First-principles data

Calculations on B on Mg's site next to Li on Mg's site in MgO [Fm-3m] (charge -1, spin 1/2, about Cs symmetry, nucleus: O with 5 Mg at 1.96 to 2.05 Å, 2.75 Å from the atom with the most spin) with hybrid DFT (HSE06) yield a p-projected spin magnetization within the atom's PAW sphere of 0.021 electrons.

Calculations on the F_O–Y_Ge pair in alpha-quartz GeO₂ [P3₁21] (charge +1, spin 1/2, about C1 symmetry, nucleus: O with 1 Ge at 1.71 Å and 1 Y at 2.05 Å, 2.85 Å from the atom with the most spin) with hybrid DFT (HSE06) yield a p-projected spin magnetization within the atom's PAW sphere of 0.030 electrons.

With hybrid DFT (HSE06), we obtain for N on O's site next to Zr on Al's site in alpha-Al2O3 [R-3c] (charge +1, spin 1/2, about C1 symmetry, nucleus: O with 4 Al at 1.85 to 2.02 Å, 2.62 Å from the atom with the most spin) a p-projected spin magnetization within the atom's PAW sphere of 0.037 electrons.

Calculations on the Y_Al–Nᵢ pair in wurtzite AlN [P6₃mc] (charge +1, spin 1, about C1 symmetry, nucleus: N with 1 N at 1.25 Å, 2 Al at 1.88 to 1.95 Å and 1 Y at 2.39 Å, part of the defect, 1.25 Å from the atom with the most spin) with hybrid DFT (HSE06) yield a p-projected spin magnetization within the atom's PAW sphere of 0.445 electrons.

With hybrid DFT (HSE06), we obtain for the Sc_Hf–Cuᵢ pair in monoclinic HfO₂ (charge -1, spin 1/2, about C1 symmetry, nucleus: O with 1 Cu at 1.94 Å, 2 Hf at 2.09 to 2.13 Å and 1 Sc at 2.14 Å, 1.94 Å from the atom with the most spin) (remark: this charge is never the stable one) a p-projected spin magnetization within the atom's PAW sphere of 0.051 electrons.

With hybrid DFT (HSE06), we obtain for the C_O–Ga_Zr pair in m-ZrO₂ (charge 0, spin 1/2, on the O site with 3 Zr at a mean 2.09 Å, about C1 symmetry, nucleus: O with 1 C at 1.43 Å and 3 Zr at 2.17 to 2.30 Å, 1.43 Å from the atom with the most spin) (remark: this charge is never the stable one) a p-projected spin magnetization within the atom's PAW sphere of 0.058 electrons.

Calculations on the S_O–Hᵢ pair in α-quartz SiO₂ [P3₂21] (charge 0, spin 1/2, about C1 symmetry, nucleus: O with 2 Si at 1.61 Å, 2.45 Å from the atom with the most spin) with hybrid DFT (HSE06) (remark: this charge is never the stable one) yield a p-projected spin magnetization within the atom's PAW sphere of 0.009 electrons.

With hybrid DFT (HSE06), we obtain for Be on Ga's site next to S on O's site in β-Ga2O3 [C2/m] (charge 0, spin 1/2, on the Ga site with 4 O at a mean 1.84 Å and the O site with 3 Ga at a mean 1.91 Å, about Cs symmetry, nucleus: O with 3 Ga at 1.84 to 1.95 Å, 2.89 Å from the atom with the most spin, mean of 2 alike) (remark: this charge is never the stable one) a p-projected spin magnetization within the atom's PAW sphere of 0.033 electrons.

With hybrid DFT (HSE06), we obtain for the C_B–O_N pair in cubic BN (charge -1, spin 1/2, about Cs symmetry, nucleus: N with 4 B at 1.52 to 1.57 Å, 3.53 Å from the atom with the most spin, mean of 2 alike) a p-projected spin magnetization within the atom's PAW sphere of 0.005 electrons.

With hybrid DFT (HSE06), we obtain for La-site vanadium in hexagonal La₂O₃ (charge 0, spin 1, about C3v symmetry, nucleus: O with 1 V at 1.91 Å and 3 La at 2.51 to 2.57 Å, 1.91 Å from the atom with the most spin, mean of 3 alike) a p-projected spin magnetization within the atom's PAW sphere of -0.004 electrons.

Calculations on the Si_Hf–Si_Hf pair in zircon-type HfSiO₄ (charge +3, spin 3/2, about C1 symmetry, nucleus: O with 1 Si at 1.64 Å and 2 Hf at 2.15 to 2.22 Å, 4.43 Å from the atom with the most spin) with hybrid DFT (HSE06) yield a p-projected spin magnetization within the atom's PAW sphere of 0.056 electrons.

Calculations on the point defect V_Si in ZrSiO₄ [I4₁/amd] (charge 0, spin 1, about C1 symmetry, nucleus: O with 1 O at 1.20 Å, part of the defect and with the most spin) with hybrid DFT (HSE06) (remark: a lower, rearranged state exists; the state is in doubt) yield a p-projected spin magnetization within the atom's PAW sphere of 0.890 electrons.